Computed values

## reaction Ni(CH2CHCH2)Cp(g) + (CH3)2NNH2(g) → Ni(s) + 8/3 CH3CHCH2(g) + 2 HCN(g)
ωB97M(2) with measured sublimation enthalpies results
remark: the same calculation in ωB97M-V missed its lab check
reaction enthalpy at 298 K: 1.34 eV

## conversion of WBr5(g) + 5/4 SiH4(g) into W(s) + 5/4 SiBr4(g) + 5/2 H2(g)
ωB97M-V with measured sublimation enthalpies results
remark: this method missed its lab check
reaction enthalpy at 298 K: -3.89 eV

## the reaction Ru(cymene)(tmm)(g) + 14 HCHO(g) → Ru(s) + 7 C2H2(g) + 14 CO(g) + 17 H2(g), cymene: p-cymene, tmm: trimethylenemethane
CCSD(T) with measured sublimation enthalpies results
reaction enthalpy at 298 K: 14.83 eV